Ge1 O7 Si1 Y2 (space group Cm), in the In₂GeSiO₇ lattice by PBE0@PBE -> calculated band gap 7.50 eV